Computed values

glassy InGaZnO4, Ga atom (bonded to 4 O and 1 H; to 4 O without the defect; 1.74 Å from the defect) at an O vacancy holding one H (charge -1; as H on metal; the missing O was bonded to 2 Ga and 1 Zn; nearest metals Ga at 1.9 Å, Zn at 2.1 Å, Ga at 2.7 Å, Ga at 3.1 Å and Zn at 3.4 Å)
functional: HSE06 on r2SCAN geometries
remark: such values missed their lab check; a learned potential made the glass; it may ionize in a larger cell; metals trap two of the electrons, and in HSE06 such forms are almost never as stable as charge +1
quadrupole coupling C_Q of ⁷¹Ga: 17.8 MHz